DFT results

r²SCAN gives a Si dopant on a Zr site (Si$_{Zr}$) in ZrO$_2$ (space group P4$_2$/nmc, No. 137) (remark: this charge state isn't settled) a nearest-neighbour Si–O distance, charge state +4 of 1.67 Å, a distance of the Si atom from the lattice site, charge +4 of 0.84 Å, a nearest-neighbour Si–O distance, charge state +3 of 1.66 Å, a distance of the Si atom from the lattice site, charge +3 of 0.76 Å, a nearest-neighbour Si–O distance, charge state 0 of 1.68 Å and a distance of the Si atom from the lattice site, charge 0 of 0.00 Å.

DD-RSH-CAM gives Si on Hf's site in HfZrO4 (space group Cmmm) (remark: this charge state isn't settled) a nearest-neighbour Si–O distance, charge state +4 of 1.59 Å, a distance of the Si atom from the lattice site, charge +4 of 0.79 Å, a nearest-neighbour Si–O distance, charge state +3 of 1.61 Å, a distance of the Si atom from the lattice site, charge +3 of 0.70 Å, a nearest-neighbour Si–O distance, charge state 0 of 1.84 Å and a distance of the Si atom from the lattice site, charge 0 of 0.00 Å.

HSE gives Si on O's site in HfO2 (space group P42/nmc) (remark: this charge state isn't settled) a nearest-neighbour Si–O distance, charge state +6 of 1.71 Å, a distance of the Si atom from the lattice site, charge +6 of 2.51 Å, a nearest-neighbour Si–Hf distance, charge state -2 of 2.43 Å and a distance of the Si atom from the lattice site, charge -2 of 0.61 Å.